Computed values

Task: estimate the learned potential, on a structure that it relaxed and DFT didn't result for NiCo3Sn6Te6 (10-11) (R-3, no. 148) (slab: large).
Answer: F adsorption energy from a machine-learned potential (geometry optimized with that potential, not DFT) -0.69 eV